Computed values

amorphous InGaZnO4, O atom (bonded to 2 In and 1 Ga at 1.85 to 2.22 Å), defect-free, quenched sample 8 by LAK on r²SCAN geometries (remark: such values missed their lab check; a learned potential made the glass) → C_Q (e²qQ/h) of ¹⁷O 4.83 MHz
amorphous indium gallium zinc oxide with an atomic ratio of In:Ga:Zn = 2:2:1, O atom (bonded to 4 In; 3.54 Å from the defect) at interstitial H (charge +1; as a hydroxyl; nearest metals In at 2.3 Å, In at 2.6 Å, In at 2.7 Å, In at 2.7 Å and Ga at 3.0 Å) by LAK on r²SCAN geometries (remark: such values missed their lab check; a learned potential made the glass; includes a lasting rearrangement of the glass) → C_Q (e²qQ/h) of ¹⁷O 1.41 MHz
amorphous indium gallium zinc oxide with an atomic ratio of In:Ga:Zn = 4:2:3, O atom (bonded to 3 In and 1 Zn at 2.06 to 2.20 Å), defect-free, quenched sample 5 by HSE06 on r²SCAN geometries (remark: such values missed their lab check; a learned potential made the glass) → C_Q (e²qQ/h) of ¹⁷O -1.17 MHz
In-Ga-O in the amorphous phase (In:Ga at. ratio 1:5), O atom (bonded to 1 In and 2 Ga; 2.72 Å from the defect) at an O vacancy (charge 0; the missing O was bonded to 3 Ga; nearest metals Ga at 1.4 Å, Ga at 1.5 Å, Ga at 2.3 Å, Ga at 2.7 Å and Ga at 3.4 Å) by r²SCAN (remark: such values missed their lab check; a learned potential made the glass; includes a lasting rearrangement of the glass) → C_Q (e²qQ/h) of ¹⁷O -6.10 MHz, electric-field-gradient (EFG) asymmetry η 0.88
amorphous indium gallium zinc oxide with an atomic ratio of In:Ga:Zn = 4:1:1, O atom (bonded to 2 In and 1 Ga; 3.00 Å from the defect) at an O vacancy holding one H (charge +1; as H on metal; the missing O was bonded to 2 In and 1 Ga; nearest metals In at 2.0 Å, In at 2.2 Å, Ga at 2.9 Å, In at 3.3 Å and In at 3.9 Å) by HSE06 on r²SCAN geometries (remark: such values missed their lab check; a learned potential made the glass; includes a lasting rearrangement of the glass) → C_Q (e²qQ/h) of ¹⁷O 5.16 MHz
amorphous In-Ga-Zn oxide (In:Ga:Zn = 1:3:6), O atom (bonded to 4 Zn; 3.85 Å from the defect) at interstitial H (charge +1; as a hydroxyl; nearest metals Ga at 2.3 Å, Zn at 2.5 Å, In at 2.6 Å, In at 2.9 Å and Ga at 2.9 Å) by HSE06 on r²SCAN geometries (remark: such values missed their lab check; a learned potential made the glass) → C_Q (e²qQ/h) of ¹⁷O -1.55 MHz
amorphous indium gallium zinc oxide with an atomic ratio of In:Ga:Zn = 3:1:2, O atom (bonded to 1 In and 2 Ga; to 1 In, 2 Ga and 1 Zn without the defect; 1.84 Å from the defect) at interstitial H (charge +1; as a hydroxyl; nearest metals Zn at 2.2 Å, Ga at 2.5 Å, Ga at 2.8 Å, Zn at 2.8 Å and In at 3.0 Å) by HSE06 on r²SCAN geometries (remark: such values missed their lab check; a learned potential made the glass) → C_Q (e²qQ/h) of ¹⁷O 4.46 MHz
amorphous indium gallium zinc oxide with an atomic ratio of In:Ga:Zn = 1:4:1, O atom (bonded to 1 In and 2 Ga; 2.95 Å from the defect) at an O vacancy holding one H (charge -1; as H on metal; the missing O was bonded to 1 In and 2 Ga; nearest metals Ga at 1.5 Å, In at 1.6 Å, Ga at 2.3 Å, Ga at 3.3 Å and Zn at 3.6 Å) by HSE06 on r²SCAN geometries (remark: such values missed their lab check; a learned potential made the glass; metals trap two of the electrons, and in HSE06 such forms are almost never as stable as charge +1) → C_Q (e²qQ/h) of ¹⁷O 6.34 MHz
amorphous In-Ga-Zn oxide (In:Ga:Zn = 5:1:6), O atom (bonded to 2 Ga and 1 Zn; 2.92 Å from the defect) at an O vacancy (charge +2; the missing O was bonded to 2 In and 2 Zn; nearest metals Zn at 1.9 Å, In at 2.2 Å, In at 2.3 Å, Zn at 2.6 Å and Ga at 3.2 Å) by HSE06 on r²SCAN geometries (remark: such values missed their lab check; a learned potential made the glass) → C_Q (e²qQ/h) of ¹⁷O 5.99 MHz
Ga-Zn-O in the amorphous phase (Ga:Zn at. ratio 1:1), O atom (bonded to 1 Ga and 3 Zn at 1.89 to 2.18 Å), defect-free, quenched sample 1 by r²SCAN (remark: such values missed their lab check; a learned potential made the glass) → C_Q (e²qQ/h) of ¹⁷O 3.68 MHz, electric-field-gradient (EFG) asymmetry η 0.20
In-Zn-O in the amorphous phase (In:Zn at. ratio 1:3), O atom (bonded to 4 Zn; 2.87 Å from the defect) at an O vacancy holding two H (charge 0; as two H on metals; the missing O was bonded to 1 In and 3 Zn; nearest metals Zn at 1.9 Å, Zn at 2.1 Å, Zn at 2.2 Å, In at 2.3 Å and Zn at 3.0 Å) by r²SCAN (remark: such values missed their lab check; a learned potential made the glass) → C_Q (e²qQ/h) of ¹⁷O -2.29 MHz, electric-field-gradient (EFG) asymmetry η 0.56
amorphous indium gallium zinc oxide with an atomic ratio of In:Ga:Zn = 3:1:1, O atom (bonded to 4 In at 2.15 to 2.31 Å), defect-free, quenched sample 2 by LAK on r²SCAN geometries (remark: such values missed their lab check; a learned potential made the glass; the sign means little, as η is near 1) → C_Q (e²qQ/h) of ¹⁷O -1.82 MHz
amorphous indium gallium zinc oxide with an atomic ratio of In:Ga:Zn = 2:1:1, O atom (bonded to 3 In and 1 Ga at 1.92 to 2.27 Å), defect-free, quenched sample 5 by LAK on r²SCAN geometries (remark: such values missed their lab check; a learned potential made the glass) → C_Q (e²qQ/h) of ¹⁷O 3.59 MHz
amorphous indium gallium zinc oxide with an atomic ratio of In:Ga:Zn = 1:2:1, O atom (bonded to 1 In and 2 Ga; 2.97 Å from the defect) at an O vacancy (charge 0; the missing O was bonded to 1 In and 2 Ga; nearest metals Ga at 1.4 Å, In at 1.7 Å, Ga at 2.9 Å, Zn at 3.3 Å and Ga at 3.4 Å) by LAK on r²SCAN geometries (remark: such values missed their lab check; a learned potential made the glass) → C_Q (e²qQ/h) of ¹⁷O 5.06 MHz
amorphous In-Ga-Zn oxide (In:Ga:Zn = 1:1:2), O atom (bonded to 2 In and 1 Zn; 2.64 Å from the defect) at an O vacancy (charge +2; the missing O was bonded to 2 In and 1 Ga; nearest metals In at 2.2 Å, Ga at 2.5 Å, In at 2.5 Å, Zn at 3.4 Å and In at 3.9 Å) by r²SCAN (remark: such values missed their lab check; a learned potential made the glass; includes a lasting rearrangement of the glass) → C_Q (e²qQ/h) of ¹⁷O 5.02 MHz, electric-field-gradient (EFG) asymmetry η 0.51